DFT results

According to HSE06 ΔSCF on r2SCAN+rVV10 geometries, an I atom (in HfI3; bonded to Hf; one of 3 alike) of the adsorbed product of the step Si-H* + HfI4 → Si-HfI3* + HI on 2×1-reconstructed Si(100) slab with both atoms of every dimer singly H-terminated (coverage 0.85 per nm²) (remark: not checked against measurements; the product may have lower forms) has an I 3d5/2 CLS vs. Hf-bonded I in gas-phase HfI4 of -1.31 eV.